DFT results

r²SCAN+rVV10 gives niobium oxide trichloride (P$\bar{4}$2$_{1}$m) a mass-specific isochoric heat capacity at 298 K of 0.503 J/(g K).
r2SCAN predicts that AgCu$_{4}$(AsO$_{4}$)$_{3}$ (C2/c) has a mass-specific isochoric heat capacity at 298 K of 0.482 J/(g K).
r²SCAN+U gives SrNi$_{4}$O$_{8}$ (R$\bar{3}$m) a mass-specific isochoric heat capacity at 298 K of 0.507 J/(g K).
r2SCAN gives Zn$_{2}$SiF$_{8}$ (C2/m) a mass-specific isochoric heat capacity at 298 K of 0.692 J/(g K).
r2SCAN gives AgZn$_{2}$AlSe$_{4}$ (I$\bar{4}$2m) a mass-specific isochoric heat capacity at 298 K of 0.322 J/(g K).
r2SCAN gives zeta-divanadium pentoxide a mass-specific isochoric heat capacity at 298 K of 0.685 J/(g K).
r2SCAN predicts that BaLa2ZnO5 (I4/mcm) has a mass-specific isochoric heat capacity at 298 K of 0.348 J/(g K).
r2SCAN predicts that tetragonal lanthanum oxide fluoride has a mass-specific isochoric heat capacity at 298 K of 0.374 J/(g K).
r2SCAN predicts that TiMnRhSi (F$\bar{4}$3m) has a mass-specific isochoric heat capacity at 298 K of 0.373 J/(g K).
r2SCAN predicts that RhBO3 (R-3c) has a mass-specific isochoric heat capacity at 298 K of 0.453 J/(g K).
r²SCAN+U gives Ba2CaCuCr2F14 (C2/c) a mass-specific isochoric heat capacity at 298 K of 0.564 J/(g K).
r²SCAN+U gives HfV$_{2}$O$_{6}$ (C2/m) a mass-specific isochoric heat capacity at 298 K of 0.436 J/(g K).
r²SCAN+U gives SrV$_{4}$O$_{9}$ (P4/n) a mass-specific isochoric heat capacity at 298 K of 0.586 J/(g K).
r²SCAN+rVV10 predicts that Rb$_{3}$Cu$_{2}$Cl$_{7}$ (Ccce) has a mass-specific isochoric heat capacity at 298 K of 0.454 J/(g K).